RbBe2(BO3)F2 (R-3c) by r²SCAN (remark: without LO-TO splitting) -> highest zone-center phonon 1306 cm-1
YP5 (P2_1/m), electron carriers by r2SCAN + spin-orbit coupling (remark: The undoped crystal's own electrons and holes change the coefficient by 10 μV/K or more up to 10¹⁹ per cm³ at 600 K and up to 10¹⁹ at 900 K, and the second set's often at heavier doping and lower temperature too. Those values hang on the gap, and on giving electrons and holes the same relaxation time. r2SCAN usually makes a gap too narrow. HSE06 gives these bands a gap of 0.70 eV) -> highest power factor over relaxation time (with a coefficient of at least 100 microvolt per K, 600 K) 10 ×10¹⁰ W/(m K² s)
baddeleyite-type TiO2 (P2_1/c), electron carriers by HSE06 + spin-orbit coupling -> highest power factor over relaxation time (300 K) 20 ×10¹⁰ W/(m K² s), highest power factor over relaxation time (600 K) 39 ×10¹⁰ W/(m K² s), highest power factor over relaxation time (900 K) 46 ×10¹⁰ W/(m K² s)
Sr2Bi2O5 (P21/c) by r²SCAN -> mean phonon frequency (Sr) 133 cm-1, mean phonon frequency (Bi) 113 cm-1, mean phonon frequency (O) 339 cm-1
Y3MnAlS7 (P63), at 300 K by r²SCAN -> lattice thermal conductivity within one 100 nm grain (a) 1.2 W/(m K), lattice thermal conductivity within one 100 nm grain (b) 1.2 W/(m K), lattice thermal conductivity within one 100 nm grain (c) 1.8 W/(m K)
La2Zn6Ge3 (P-62m) by HSE06 + spin-orbit coupling -> undoped carriers of each sign (300 K) 2.7e+20 per cm³, undoped carriers of each sign (600 K) 3e+20 per cm³, undoped carriers of each sign (900 K) 3.6e+20 per cm³
HgAs2O6 (P-31m) by r²SCAN -> strongest infrared line 522 cm-1, strongest infrared line's intensity 3314 km/mol, total infrared intensity 6385 km/mol, highest polar longitudinal frequency 751 cm-1
OsAl2 (I4/mmm) by HSE06 + spin-orbit coupling -> undoped Seebeck coefficient with scattering by density of states (600 K) 818 μV/K, undoped Seebeck coefficient with scattering by density of states (900 K) 565 μV/K
B20 RuGe, electron carriers by HSE06 + spin-orbit coupling -> Seebeck coefficient at 900 K (doping 1e+18 per cm³) 41 μV/K, Seebeck coefficient at 900 K (doping 1e+19 per cm³) 9 μV/K, Seebeck coefficient at 900 K (doping 1e+20 per cm³) -236 μV/K, Seebeck coefficient at 900 K (doping 1e+21 per cm³) -255 μV/K
Sr3Ti2MoO9 (C2/m) by r2SCAN+U and PBEsol+U -> static dielectric constant 78
RbAu(IO3)4 (C2) by r²SCAN -> isochoric specific heat at 298 K 0.356 J/(g K)
Ta2Pd3S8 (Pbam), at 600 K by r²SCAN -> lattice thermal conductivity within one 100 nm grain (a) 1.0 W/(m K), lattice thermal conductivity within one 100 nm grain (b) 0.88 W/(m K), lattice thermal conductivity within one 100 nm grain (c) 12 W/(m K)
K2Ca2(CO3)3 (R3) by r²SCAN -> electronic permittivity 2.50, ionic permittivity 5.12, refractive index 1.58, birefringence 0.018, reflectance below the gap 0.051, electronic polarisability 16.8 Å³ per formula unit
Rb2ThF6 (P-62m), electron carriers by r2SCAN + spin-orbit coupling -> Seebeck coefficient at 300 K (doping 1e+18 per cm³) -593 μV/K, Seebeck coefficient at 300 K (doping 1e+19 per cm³) -396 μV/K, Seebeck coefficient at 300 K (doping 1e+20 per cm³) -211 μV/K, Seebeck coefficient at 300 K (doping 1e+21 per cm³) -76 μV/K
LiH2PO3 (Pna2_1) by r²SCAN -> rms displacement at 298 K (P, a) 0.112 Å, rms displacement at 298 K (P, b) 0.116 Å, rms displacement at 298 K (P, c) 0.119 Å, rms displacement at 298 K (O, a) 0.132 Å, rms displacement at 298 K (O, b) 0.145 Å, rms displacement at 298 K (O, c) 0.139 Å
hexagonal Na3Sb by r2SCAN and r2SCAN+rVV10 -> static dielectric constant 12